Simulation summary

Q: What does r2SCAN give for Li3TlSnSe4 [#111]?
A: The formation energy from the elements is -0.87 eV atom⁻¹.